crystal & space group & method & density [g/cm³] & mean distance to the nearest neighbour [Å] & lattice constant a [Å] & lattice constant b [Å] & lattice constant c [Å] & mean distance from Co to its 6 nearest neighbours [Å] \\
\hline
Nb4Co3Ni5 & Amm2 & GGA-PBEsol & 9.413 & 2.476 & 7.726 & 4.699 & 8.182 & 2.364 \\